Calculated properties

compound; symmetry; system; theory; remark; diagonal component of the isotropic elastic dipole tensor, P11 = P22 = P33 (charge state 0, positive for lattice expansion) [eV]
zinc-blende ZnS; F-43m; Co on Zn's site, in its lowest form at each charge; HSE06 hybrid DFT; not checked against measurements; -0.4